First-principles data

1. MgV2O5 (Cmcm), at 9 GPa: DFT-HSE06 calculated energy band gap 3.43 eV
2. InAlS3 (R3c), +2% biaxial strain in the (0001) plane, other dimensions held: HSE06@PBE calculated energy band gap 2.28 eV